Simulation summary

When the (10-10) wurtzite AlP surface (slab thickness = 13.4 Å) is calculated with DFT-r2SCAN, the surface energy is 0.93 J/m2.